According to harmonic transition-state theory on RPBE//rev-vdW-DF2, the reaction MoH2(EtCp)2* → MoH2(cyclo[C(CHCH3)CHCHCHCH])(EtCp)* + H* on Mo(110) precovered with 9.1 H per nm² (1.75 nm² surface supercell) (remark: may be too fast, as any rise to the separated fragments isn't counted) has a log₁₀ of the reaction probability per gas-surface collision at 300 °C, without blocking by the layer of 0.0.
At the harmonic transition-state theory on rev-vdW-DF2 level, the step Ir(acac)3* → Ir(acac)2* + acac* on the (111) face of iridium precovered by 3.1 C2H5 adsorbates per nm² (1.61 nm² cell, acac: acetylacetonate) (remark: this method missed its lab check on clean surfaces' barriers; any barrier to entering the layer is left out; DFT didn't follow the whole path; may be too fast, as any rise to the separated fragments isn't counted) shows a log₁₀ of the reaction probability per gas-surface collision at 300 °C, without blocking by the layer of -12.1.